Computed values

TaGaSeCl₄ in C2, monoclinic was studied in rVV10, where its hole effective mass (harmonic mean over directions) equals 0.564 m0, its Voigt–Reuss–Hill shear modulus equals 7.83 GPa, its E_Hill equals 20.60 GPa and its Poisson's ratio νH in the Hill approximation equals 0.315.
Na₃Ag₃Sb₂ in R3̄m, rhombohedral was studied in r2SCAN+rVV10, where its hole effective mass (harmonic mean over directions) equals 0.316 m0.
CaAlAsO in P6₃mc, hexagonal was studied in mBJ, where its hole effective mass (harmonic mean over directions) equals 0.402 m0.
ordered Mg₀.₂₅Hg₀.₂₅Zn₀.₅Te in I4̄, tetragonal was studied in GGA-PBEsol, where its hole effective mass (harmonic mean over directions) equals 0.176 m0, its Voigt–Reuss–Hill shear modulus equals 17.33 GPa, its E_Hill equals 45.97 GPa, its stiffness matrix element C11 equals 59.40 GPa and its stiffness matrix element C12 equals 37.36 GPa.
Nb₂W₂O₁₁ in R3̄m, rhombohedral was studied in r2SCAN+D3(BJ) (remark: doubtful), where its hole effective mass (harmonic mean over directions) equals 2.444 m0.
Within LDA, La₂GaSbTe₆ in Cm, monoclinic (remark: doubtful: the gap is so narrow that the bands may be inverted) is found to have a hole effective mass (harmonic mean over directions) of 0.478 m0.
Within LDA, CsBrI2 in R-3m (remark: doubtful) is found to have a hole effective mass (harmonic mean over directions) of 1.650 m0.
FrLiHgS₂ in I4̄m2, tetragonal was studied in r2SCAN+D3(BJ), where its hole effective mass (harmonic mean over directions) equals 0.588 m0.
Within SCAN, ordered Ga₀.₅Al₀.₅P₀.₇₅Sb₀.₂₅ in R3m, rhombohedral is found to have a hole effective mass (harmonic mean over directions) of 0.261 m0.
Within GGA-PBEsol, ordered Ba₀.₅Sr₀.₅Ca₂P₂ in C2/m, monoclinic (remark: doubtful) is found to have a hole effective mass (harmonic mean over directions) of 0.768 m0.
ZnGa₂SeSTe₂ in P1, triclinic was studied in PBEsol+U, where its hole effective mass (harmonic mean over directions) equals 0.259 m0.
Within LDA, Cs₂Li₄Br₃Cl₃ in I222, orthorhombic (remark: doubtful) is found to have a hole effective mass (harmonic mean over directions) of 1.706 m0.
CaBiAsO₆ in P312, trigonal was studied in r²SCAN, where its hole effective mass (harmonic mean over directions) equals 3.920 m0, its maximum phonon frequency at Γ (simulation cell) equals 663.4 cm^-1 and its E_mix (ref. CaBi₂O₆ and CaAs₂O₆, both P3̄1m) equals 32.29 meV atom⁻¹.
Cd₂SbAsS₄Br₂ in Cm, monoclinic was studied in GGA-PBEsol, where its hole effective mass (harmonic mean over directions) equals 0.974 m0 and its maximum phonon frequency at Γ (simulation cell) equals 354.5 cm^-1.
LiAgZnSiSe₃Te in P1, triclinic was studied in optB88-vdW (remark: doubtful), where its hole effective mass (harmonic mean over directions) equals 0.683 m0.
ordered Ra₂SrSe₁.₅S₁.₅ in C2, monoclinic was studied in GGA-PBEsol (remark: doubtful), where its hole effective mass (harmonic mean over directions) equals 0.507 m0.
ordered Mg₀.₂₅Cd₀.₂₅Zn₀.₅Te₀.₇₅S₀.₂₅ in Cm, monoclinic was studied in GGA-PBEsol, where its hole effective mass (harmonic mean over directions) equals 0.218 m0, its Voigt–Reuss–Hill shear modulus equals 18.28 GPa, its E_Hill equals 48.60 GPa, its maximum phonon frequency at Γ (simulation cell) equals 305.1 cm^-1, its E_mix (ref. MgCdZn₂S₄ and MgCdZn₂Te₄, both Cm) equals 38.02 meV atom⁻¹ and its Poisson's ratio νH in the Hill approximation equals 0.329.
Within optB88-vdW, CsSrInBr₆ in P312, trigonal (remark: doubtful: it relaxed to a cell whose proportions differ from the given one's by over 8%) is found to have a hole effective mass (harmonic mean over directions) of 4.618 m0, a Voigt–Reuss–Hill shear modulus of 3.53 GPa, an E_Hill of 9.58 GPa, a stiffness matrix element C11 of 24.85 GPa and a stiffness matrix element C12 of 17.61 GPa.
Sr2H2BrI in P4mm was studied in r²SCAN, where its hole effective mass (harmonic mean over directions) equals 0.700 m0.
Pb₆ZnS₂Se₅ in R3m, rhombohedral was studied in r²SCAN, where its hole effective mass (harmonic mean over directions) equals 0.810 m0.
Within TM, SrLaPS in R3m is found to have a hole effective mass (harmonic mean over directions) of 0.679 m0.
LiAgGa2S4 in I-4 was studied in r2SCAN+SOC (remark: doubtful), where its hole effective mass (harmonic mean over directions) equals 1.811 m0.
Within PBEsol+D3(BJ), Ca₂C₃ in Pnnm, orthorhombic is found to have a hole effective mass (harmonic mean over directions) of 1.421 m0.
Zn₆Te₅S in Cm, monoclinic was studied in rVV10, where its hole effective mass (harmonic mean over directions) equals 0.406 m0, its Voigt–Reuss–Hill shear modulus equals 14.28 GPa, its E_Hill equals 36.29 GPa, its maximum phonon frequency at Γ (simulation cell) equals 256.1 cm^-1, its E_mix (ref. ZnTe and ZnS, both R3̄m) equals 14.47 meV atom⁻¹ and its Poisson's ratio νH in the Hill approximation equals 0.271.
Within GGA-PBEsol, LuSi2TaO8 in I-4m2 (remark: doubtful: two programs disagree under PBEsol) is found to have a hole effective mass (harmonic mean over directions) of 5.135 m0.
ordered In₀.₅Ga₀.₁₂₅Al₀.₃₇₅As in I4̄m2, tetragonal was studied in TASK, where its hole effective mass (harmonic mean over directions) equals 0.193 m0.
Within r2SCAN+D3(BJ)-ATM, Na₂ScBiS₄ in P2/m, monoclinic (remark: doubtful) is found to have a hole effective mass (harmonic mean over directions) of 0.822 m0.
CsInSe in C2/m, monoclinic was studied in rMS-RPBEl (remark: doubtful), where its hole effective mass (harmonic mean over directions) equals 1.313 m0.
Within r²SCAN, TiSi₄C₅ in Imm2, orthorhombic (remark: doubtful) is found to have a hole effective mass (harmonic mean over directions) of 0.897 m0.
Sr₂CdBiSb in Cmc2₁, orthorhombic was studied in r²SCAN, where its hole effective mass (harmonic mean over directions) equals 0.187 m0.
Within r²SCAN, ScSeF in P4/nmm, tetragonal is found to have a hole effective mass (harmonic mean over directions) of 0.470 m0.
Within r2SCAN+D4, RbSrTlCl₆ in P312, trigonal (remark: doubtful) is found to have a hole effective mass (harmonic mean over directions) of 7.221 m0.